DFT-PBEsol predicts that Hf₅ZrP₂As₂ [Amm2, No. 38] has a ΔH_f of -0.9 eV per atom.
DFT-PBEsol predicts that Mo substituting for Sn in Sn2TiO4 [P42/mbc] (1 in 8) (remark: doubtful) has a substitution energy E_sub of 2.8 eV.
HSE03 predicts that Pt₂Au₃Ag₂ (100) [C2/m, No. 12] (film 9.5 angstroms in thickness) has a workfunction of 5.2 eV.
PET-OMAD-S (machine-learned potential) gives a neutral Vac_Sc center in Y₃Sc₃IrTe₂ [P31m, No. 157] (supercell size: 27 atoms, reference: pure elements) a formation enthalpy of 1.4 eV.
hybrid DFT (HSE06) gives NaAlPo₂ (101) [I4/mcm, No. 140] (film 8.0 angstroms in thickness) (remark: doubtful: it includes the strain energy of another functional's geometry) a surface energy σ of 0.4 J m⁻².
DFT (r2SCAN) predicts that Pd₅CuBi [P4/mmm, No. 123] has a lattice parameter a of 3.899 Å, a c-axis lattice parameter of 7.788 Å, a mass density of 11.29 g/cm^3, an average nearest-neighbor distance of 2.735 Å and an avg. distance from Cu to its 12 NNs of 2.737 Å.
DFT (LDA) gives γ-Si₃N₄ [Fd3̄m, No. 227] a calculated largest energy gap near the Fermi level of 3.277 eV and a calculated gap between the highest occupied and lowest unoccupied levels of 3.277 eV. In experiments on Si3N4 (Fd-3m), the band gap is 4.8 eV (c (cubic)).
MACE-MPA-0 (machine-learned potential) predicts that a Cr_Mo center (site 1 of 2) in Ta₄NbMo₂C₇ [Cm, No. 8] (1/6 substitution) has a substitution energy E_sub of 0.0 eV.
DFT (LDA) gives TiNi₂Al₅ (100) [I4/mmm, No. 139] (film 5.9 angstroms in thickness) a workfunction of 4.6 eV.
DFT-PBEsol gives GdBi₂O₄Cl [P4/mmm, No. 123] a maximum site-projected spin moment of 6.775 μB.
optPBE-vdW gives Ni substituting for Fe (site 4 of 4) in Fe13Co2Pt [P4/mmm] (7.69% Ni) a N(E) within ~0.4 eV of E_F of 0.841 states/eV per atom, a DOS spin polarization near E_F of -38.83 %, a total spin moment m_s of the cell of 35.77 μB and a maximum site-projected spin moment of 2.663 μB.
PET-OMAD-S (machine-learned potential) gives a neutral Pt_Ta center in Ta₂RuPt [I4/mmm, No. 139] (supercell size: 32 atoms, reference: pure elements) a formation enthalpy of -0.3 eV.